DFT results

BaRhSi₃ (I4mm, tetragonal) by PBEsol → ΔEf -0.62 eV atom⁻¹
TaMo₂Si₆ (C222, orthorhombic) by MACE-MPA-0 (machine-learned potential) → ΔEf -0.47 eV atom⁻¹
Au4Ag3 (I4/mmm) by r2SCAN+SOC (remark: doubtful: it includes the strain energy of another functional's geometry) → ΔEf -0.04 eV atom⁻¹
ordered Zr₂In₀.₅Al₀.₅ (P-6m2, hexagonal) by LAK → ΔEf -0.33 eV atom⁻¹